At the HISS level, NbW₂Mo [F4̄3m] shows an avg. Fermi velocity v_F of 9.638 10⁵ m/s, a G_VRH of 127.0 GPa, a VRH Young's modulus of 333.0 GPa, a C11 of 531.6 GPa, a C12 of 175.1 GPa and a C44 of 100.9 GPa.